Computed values

Q: What does r2SCAN+rVV10 give for tetragonal (P42/nmc) Hf0.5Zr0.5O2 with Ho on 18.8% of the cation sites and compensating vacancies on 4.69% of the O sites (stress-free, one quasi-random Hf13Zr13Ho6O61 cell) (remark: not checked against measurements; the tetragonal cell is distorted, and is tetragonal only on average; nearer to cubic than to tetragonal)?
A: The polycrystalline bulk modulus in the Hill approximation is 208 GPa and the shear modulus (Voigt–Reuss–Hill average) is 89 GPa.

Task: estimate the r2SCAN+rVV10 result for monoclinic (P21/c) HfO2 with S on 6.25% of the anion sites (stress-free, Hf32O60S4 cell) (remark: not checked against measurements).
Answer: polycrystalline bulk modulus in the Hill approximation 191 GPa and shear modulus (Voigt–Reuss–Hill average) 99 GPa

Q: What does r2SCAN+rVV10 give for polar orthorhombic (Pca21) Hf0.5Zr0.5O2 with Al on 12.5% of the cation sites and Mo on 6.25% of the cation sites (stress-free, one quasi-random Hf13Zr13Al4Mo2O64 cell) (remark: not checked against measurements; uncertain, as one strain is very soft)?
A: The polycrystalline bulk modulus in the Hill approximation is 159 GPa and the shear modulus (Voigt–Reuss–Hill average) is 79 GPa.